First-principles data

a regular Ge-Ge bond near the interface of GeO2 on Ge(001) (model 2) (0.0 Å into the Ge from interface 1, total charge 0, reaction: Ge-Ge + H2 → Ge-H + H-Ge) was studied in r2SCAN + harmonic transition-state theory (remark: one path at one site in one model; only H's modes are counted; no tunnelling; not checked against measurements), where its kinetic isotope effect on the forward rate, hydrogen over deuterium (at 125 °C) equals 2.8, its kinetic isotope effect on the forward rate, hydrogen over deuterium (at 400 °C) equals 2.3, its kinetic isotope effect on the reverse rate, hydrogen over deuterium (at 125 °C) equals 2.2 and its kinetic isotope effect on the reverse rate, hydrogen over deuterium (at 400 °C) equals 1.7. an O vacancy with added S near the interface of amorphous HfO2 on amorphous In2O3 (2.4 Å into the amorphous In2O3 from interface 1) was studied in r²SCAN (remark: one site in one model; a metastable level in HSE06; the glass itself may hold the carrier; the passivant doesn't stay bonded at the defect; includes a wider rearrangement of the stack; the same calculation in HSE06 missed its lab check), where its transition level above valence band of amorphous In2O3 (+5/+4) equals 0.63 eV. a shorted metal-ferroelectric-metal structure of Pca2_1 ZrO2(001) with W(110) as top and bottom electrodes (8 cation planes thick, bcc W strained to fit the film, abrupt single-domain model, polarization counted from cubic fluorite, with 1 O removed for each outermost cation at its top interface, polarized away from the top interface) was studied in RPBE on r2SCAN+rVV10 geometries (remark: not checked against measurements; includes any change in the interface's reconstruction), where its energy change from the stoichiometric interface (relative to O2 at 0 K, uncorrected) equals 3.61 eV per O removed. The etch step (*O)2SiF2 + HF(g) + NH3(g) → (*O)SiF3 + *OH + NH3(g) (HF breaking the Si-O back bond, with NH3 as the proton's relay; once the site has reacted with 1 HF) on amorphous SiO2 with 4.1 F per nm² (at the Si that starts bonded to F at 1.56, F at 1.57, O at 1.60 and O at 1.60 Å, whose 1.60 Å bond breaks, 1.45 nm² cell) was studied in r2SCAN+rVV10 (remark: one patch of a glass that a learned potential made; one site of one small amorphous model; the surface is metastable, as it has a lower form), where its zero-point correction to the activation barrier (from an intermediate) equals -0.12 eV, its zero-point correction to the transition-state energy (relative to the separated reactants) equals 0.17 eV, its zero-point correction to the co-adsorption energy of both molecules before reaction equals 0.15 eV and its zero-point correction to the reaction energy (from the separated reactants to the separated products) equals 0.10 eV. Li and Al co-doped wurtzite ZnO (25% and 25% of cation sites, respectively) (zero external stress, single Zn24Li12Al12O48 SQS cell, lowest-lying free (unconstrained) switching path found, 48-f.u. cell) was studied in r²SCAN (remark: not checked against measurements), where its switching barrier equals 34.1 meV per formula unit. The band of the bend of OH bonded to Hf (one mode per cell) at the reacting site before the step O-H* + TaCl5 → O-TaCl4* + HCl on hydroxylated monoclinic HfO2(-111), with 2.3 terminal OH and 2.3 bridging OH per nm² (1.3 nm² cell) was studied in rev-vdW-DF2 (remark: not checked against measurements), where its infrared intensity (per cell, field normal to the surface) equals 20 km/mol. A Ga atom (neighbours O at 1.84, 1.85 and 1.86 Å; H at 1.62 Å; nearest metal Zn at 3.00 Å; 1.62 Å from the defect) at an O vacancy holding two H (charge +2; as one H on metal and a hydroxyl; the missing O was bonded to 2 Ga and 1 Zn; nearest metals Ga at 1.7 Å, Zn at 2.1 Å, Ga at 2.9 Å, Ga at 3.1 Å and Zn at 3.3 Å) in amorphous In-Ga-Zn oxide (In:Ga:Zn = 1:2:1) was studied in HSE06 on r2SCAN geometries (remark: such values missed their lab check; a learned potential made the glass; includes a lasting rearrangement of the glass), where its quadrupole coupling C_Q of ⁷¹Ga equals 12.3 MHz and its field-gradient asymmetry η equals 0.85. Within DD-RSH-CAM, K(i) in zeta-Nb2O5 is found to have a distance from the K atom to its nearest neighbour, O (charge +1) of 2.27 Å and a distance from the K atom to its nearest neighbour, O (charge 0) of 2.26 Å. Within HSE, interstitial H near the interface of Si3N4 on Si(111) (2.4 Å into the Si from interface 2, bonded to 1 Si at charge +1, bonded to 1 Si at charge -1) (remark: one site in one model; this method missed its lab check) is found to have an effective correlation energy U (charge 0) of -0.73 eV. the reaction [TeO(C2O4)(OH)3]⁻ + H2O ⇌ [TeO(C2O4)(OH)4]²⁻ + H⁺ in aqueous solution (ligand, in any protonation state: oxalate) was studied in ωB97M-V/SMD//B3LYP-D4 with no outer waters and a literature proton hydration energy (remark: this method missed its lab check; the method's mean absolute error on like measurements is 4.1 log units), where its pKa at 25 °C equals 7.6 and its standard Gibbs energy of reaction at 25 °C equals 43.6 kJ/mol. outward diffusion of N at the ferromagnetic Co(0001) surface (10.5 nitrogen adatoms per square nanometer (5 per cell), all left on the surface but the most weakly bound, which reaches its best buried site no deeper than 2.15 Å from its best site 2.15 to 4.3 Å down) was studied in rev-vdW-DF2 + harmonic transition-state theory (remark: not checked against measurements), where its log10 of the rate constant in s⁻¹ (200 °C) equals -0.7, its log10 of the rate constant in s⁻¹ (300 °C) equals 1.7 and its log10 of the rate constant in s⁻¹ (400 °C) equals 3.4. Within DD-PBE0 on HSE06 geometries, Pt(Sn) in tetragonal rutile SnO2 (charge +1, spin 1/2, about D2h symmetry, nucleus: Sn with 6 O at 2.05 to 2.16 Å, 3.73 Å from the atom with the most spin, mean of 4 alike) (remark: the isotropic part lacks core polarization) is found to have an isotropic ¹¹⁹Sn hyperfine coupling a of 41.5 MHz and an axial ¹¹⁹Sn hyperfine coupling b (A∥ = a + 2b) of 1.57 MHz.